Q: What does r²SCAN give for RhB in P-6m2?
A: The density is 9.076 g/cm³, the mean distance to the nearest neighbour is 2.189 Å, the lattice constant a is 2.973 Å, the lattice constant c is 2.718 Å and the mean distance from the Rh site to its 6 nearest neighbours is 2.189 Å.

Task: estimate the r2SCAN+SOC result for ScZrSi2P2 in P4mm.
Answer: volume 17.3 Å³ per atom